DFT results

With PBEsol+D3(BJ), we obtain for ordered In0.5Al0.5P0.5As0.5 (space group Pmm2, No. 25) (remark: doubtful: it includes the strain energy of another functional's geometry) a formation energy of -0.28 eV/atom. With optB86b-vdW, we obtain for ordered Sr0.5Ca0.5Zn2Bi2 (space group C2/m, No. 12) (remark: doubtful: it includes the strain energy of another functional's geometry) a formation energy of -0.30 eV/atom. Calculations on Nb2Pd (space group P4/nmm) with WC yield a formation energy of -0.23 eV/atom. Calculations on ordered W0.75Mo0.25O2 (space group Pmm2, No. 25) with r2SCAN (remark: doubtful: it includes the strain energy of another functional's geometry) yield a formation energy of -2.06 eV/atom. With PBEsol, we obtain for SnSi4Ge3C2 (space group Imm2) a formation energy of 0.27 eV/atom. Calculations on B4P3Sb (space group P3m1) with HSE06 yield a formation energy of -0.14 eV/atom. Calculations on Ta2VC (space group P63/mmc) with r2SCAN yield a formation energy of -0.27 eV/atom. Calculations on BaSb (space group P-6m2, No. 187) with LDA (remark: doubtful: it includes the strain energy of another functional's geometry) yield a formation energy of -0.96 eV/atom.